[r2SCAN meta-GGA] Mo6S7Br [R-3], well-separated dopants: shortest distance between the two Br atoms = 5.481 Å
[r2SCAN+D3(BJ)] Nb6Pd3S16Br2 [P1], pair in the middle configuration: shortest distance between the two Br atoms = 4.529 Å